Computed values

According to r²SCAN+rVV10, Sr6P2NBr3 (space group C2/m) has a nearest-neighbour bond length d(Sr–N) of 2.68 angstrom, a nearest-neighbour bond length d(Sr–P) of 2.96 angstrom and a nearest-neighbour bond length d(Sr–Br) of 3.23 angstrom. At the r²SCAN level, BaMg2PtZn (space group No. 107) shows an unscreened intraband plasma energy of 4.47 eV, a lowest of the three principal unscreened plasma energies of 4.38 eV, a lowest plasmon excitation energy of 7.48 eV, a −Re(ε)/Im(ε) at a wavelength of 633 nm of 1.0, an opaque-surface solar absorptance α_sol of 30 % and a visible light transmission (VLT) through a 10 nm film of 38 %. According to r²SCAN+rVV10, NaCdSb (space group No. 62) has an elastic modulus c11 of 58.4 GPa, an elastic modulus c12 of 15.4 GPa, an elastic modulus c13 of 23.0 GPa, an elastic modulus c22 of 72.6 GPa, an elastic modulus c23 of 32.7 GPa and an elastic modulus c33 of 74.2 GPa. According to r²SCAN, La4TiN5 (space group I4) has a R at λ = 450 nm of 27 %, a R at λ = 550 nm of 24 %, a R at λ = 633 nm of 22 % and a R at λ = 650 nm of 22 %. According to r²SCAN, Mn3C (space group No. 63) has an average Bader charge of Mn of 0.49 e and an average Bader charge of C of -1.48 e. According to r²SCAN+U, Fr4NpF10 (space group No. 87) has an absolute value of the spin moment μ_S at the Np site (SOC included) of 0.91 μB and a total spin magnetization with SOC of 0.91 μB per formula unit. According to HSE, NaScVBr6 (space group No. 163) has a largest sphere-integrated V moment magnitude of 2.58 μB. According to r²SCAN, Au6GaAl3 (space group No. 11) has a calculated fundamental gap including spin–orbit effects of 0.00 eV. According to r²SCAN, Hf2AsN (space group R3m) has an elastic modulus c11 of 321 GPa, an elastic modulus c12 of 93.1 GPa, an elastic modulus c13 of 127 GPa, an elastic modulus c33 of 369 GPa, an elastic modulus c44 of 147 GPa and an elastic modulus c14 of 5.1 GPa. At the r²SCAN level, LaNi2Si2N (space group No. 139) shows an average volume per atom of 14.4 A^3/atom. According to r²SCAN+rVV10, Fr2Cd2S3 (space group C2/m) has a Cd 4d orbital occupancy per atom of 10, a barycentre of the filled part of the Cd 4d band referenced to the valence band edge E_v of -7.94 eV, a S 3p orbital occupancy per atom of 5.3 and a barycentre of the filled part of the S 3p band referenced to the valence band edge E_v of -1.65 eV. At the r²SCAN level, cubic CeO2 shows an electron DOS mass m_de of 20 m_e, an electron effective density of states (Nc) at room temperature of 2.3e+21 per cm³, an energy difference between the first and second conduction bands of 0.08 eV, an effective mass (holes) of 1.5 m_e, a density-of-states mass m_d* for holes of 7.9 m_e and an effective density of states in the valence band at room temperature of 5.6e+20 per cm³. According to r²SCAN+rVV10, C4H12I3O2S2Tl (space group No. 15) has an I 5p orbital occupancy per atom of 5.3 and a barycentre of the filled part of the I 5p band referenced to the valence band edge E_v of -0.74 eV. According to r²SCAN, GdMnB4 (space group No. 55) has an average imaginary part of the interband relative permittivity (800–2500 nm) of 24. According to r²SCAN, Na2HfSi4O11 (space group No. 15) has a principal component of the electric field gradient at the hafnium site of 16.9 ×10²¹ V/m², an EFG asymmetry parameter η at the Hf site of 0.39, an absolute value of the nuclear quadrupole coupling constant of hafnium of 1381 MHz and a highest zero-field quadrupole resonance frequency of the Hf nuclei of 291 MHz. According to r²SCAN, La3Pt4Al2 (space group No. 12) has a R at λ = 450 nm of 42 %, a R at λ = 550 nm of 46 %, a R at λ = 633 nm of 54 % and a R at λ = 650 nm of 55 %.